Computed values

## Aurivillius-phase SBT (Cmc2_1), Sb on the Sr site (SbSr)
HSE06 results
remark: this charge state isn't settled
Sb–O nearest-neighbour bond length for charge +3: 1.97 Å
distance of the Sb atom from the lattice site, charge +3: 0.66 Å
Sb–O nearest-neighbour bond length for charge +1: 2.04 Å
distance of the Sb atom from the lattice site, charge +1: 0.54 Å

## defect complex V_O + 2 H near the heterointerface of an amorphous HfO2 film on amorphous InGaZnO4, 0.8 Å into the amorphous InGaZnO4 from interface 1
r2SCAN results
remark: one site in one model; one charge is only metastable; the glass itself may hold the carrier; the passivant doesn't stay bonded at the defect; includes a wider rearrangement of the stack; the same calculation in HSE06 missed its lab check
defect level (+4/+2) above EV of a-InGaZnO4: 2.05 eV